DFT results

Calculations on an isolated slab with 8 metal-atom layers built from bulk P21/c Hf0.5Zr0.5O2 in the (111) orientation (alternating Hf/Zr atomic layers, clean surfaces) with one-shot HSE06 on r2SCAN+rVV10 orbitals and geometries (remark: not checked against measurements; the k-mesh can miss a band edge) yield an E_vac − E_CBM(bulk) averaged over both faces of 2.59 eV.
Calculations on an unsupported 8-cation-layer (110) slab cleaved from ferroelectric o-ZrO2 (Pca21) (P ∥ c, 5 H2O(ads) per face, 37 Å² cell) with one-shot HSE06 on r2SCAN+rVV10 orbitals and geometries (remark: not checked against measurements; some molecules are loosely bound and turn easily; sensitive to the arrangement of H; the k-mesh can miss a band edge) yield an E_vac − E_CBM(bulk) averaged over both faces of 0.90 eV.
Calculations on an isolated slab with 12 metal-atom layers built from bulk P21/c HfO2 in the (101) orientation (bare surfaces) with r2SCAN+rVV10 (remark: not checked against measurements; the k-mesh can miss a band edge) yield an E_vac − E_CBM(bulk) averaged over both faces of 1.71 eV.
Calculations on a free-standing (101) film of 4 cation layers cut from anatase (I41/amd) TiO2 (2×1 cell, with 2 × (O added as a peroxide) on each face per 39 Å² cell) with one-shot HSE06 on r2SCAN+rVV10 orbitals and geometries (remark: not checked against measurements; one-shot gaps come out too wide in this compound; the k-mesh can miss a band edge) yield an E_vac − E_CBM(bulk) averaged over both faces of 4.31 eV.
With r2SCAN+rVV10, we obtain for a free-standing (0001) film of 8 cation layers cut from α (corundum, R-3c) Al2O3 (indexed on a 4.8 × 4.8 × 13.0 Å cell, with 1 × (3 O replaced by 2 N) on each face per 20 Å² cell) (remark: not checked against measurements; it may have no barrier to the lower form; only metastable; the k-mesh can miss a band edge) an electron affinity (E_vac − bulk EC), higher-E_vac face of 1.61 eV and a bulk-based EA of the surface with the lower E_vac of 0.40 eV.
Calculations on an unsupported w-AlN(10-10) film (P6_3mc, 6 cation layers) ((2×1) surface cell of 31 Å², 3 HF adsorbed per side) with one-shot HSE06 on r2SCAN+rVV10 orbitals and geometries (remark: not checked against measurements; some molecules are loosely bound and turn easily; sensitive to the arrangement of H; the k-mesh can miss a band edge) yield an E_vac − E_CBM(bulk) averaged over both faces of 3.48 eV.
Calculations on a free-standing (101) film of 6 cation layers cut from rutile (P42/mnm) GeO2 (at +2% biaxial strain, bare) with r2SCAN+rVV10 (remark: not checked against measurements; the k-mesh can miss a band edge) yield an E_vac − E_CBM(bulk) averaged over both faces of 6.42 eV.
Calculations on the 5-cation-layer rutile (P42/mnm) SnO2(110) slab in vacuum (bare surfaces) with one-shot HSE06 on r2SCAN+rVV10 orbitals and geometries (remark: not checked against measurements; a one-shot gap may be too wide; the k-mesh can miss a band edge) yield an E_vac − E_CBM averaged over both faces of 6.21 eV and a theoretical bandgap (counting any surface states) of 2.36 eV.
Calculations on a freestanding (110)-oriented film of rocksalt MgO (Fm-3m, 10 cation layers thick) ((2×2) surface cell of 50 Å², 7 H2O adsorbed per side) with r2SCAN+rVV10 (remark: not checked against measurements; some molecules are loosely bound and turn easily; sensitive to the arrangement of H; the k-mesh can miss a band edge) yield an E_vac − E_CBM(bulk) averaged over both faces of 1.38 eV.